With r2SCAN+rVV10//rev-vdW-DF2, we obtain for CH2CH_ad → CH2_ad + CH_ad on ZrSi2(021) (Si-term., c < a < b) (remark: the same calculation in rev-vdW-DF2 missed its lab check) an activation energy from the adsorbed reactant of 1.00 eV.
Calculations on a surface step running in the [011] direction on the (100) facet with aluminum termination of RuAl in #221 (unreconstructed, stoichiometric single-layer step, from vicinal (3 -1 1) with terrace width 6.3 Å, most stable edge termination in PBEsol at midpoint chemical potentials, its lowest-coordinated atom being 6-fold coordinated Al) with RPBE on rescaled PBEsol geometries (remark: such dipoles came out smaller than the few measured ones) yield a dipole moment per step-edge period μ_step (positive for a work function decrease) of -0.697 D.
With HSE06 (relaxed in HSE06), we obtain for an interstitial O2 molecule in amorphous In-Zn oxide (In:Zn = 1:1) (at a site beside a void where it rests at charge 0 as a triplet O2 molecule, with O bonded to In at 2.60 Å, and O bonded to Zn at 2.29 Å, Zn at 2.40 Å, Fermi level at the conduction band minimum, against O2 gas) (remark: a learned potential made the glass; not checked against measurements, and a related check on crystals missed; without dispersion; one site in one model; includes a lasting rearrangement of the glass) a defect formation energy, q = -1 of 1.00 eV.
With RPBE//r2SCAN+rVV10, we obtain for the etch step *ReCl3 + *Cl → ReCl4(g) (the Re is an adatom, and takes Cl from the terrace) on Re(0001) whose terrace holds 1.0 Cl atoms per nm² (1.05 nm² supercell) (remark: not checked against measurements; a higher saddle may lie on the way; the open-shell product is less sure) a max_(i<j) (Ej − Ei) along the reaction path, including desorption of 3.69 eV.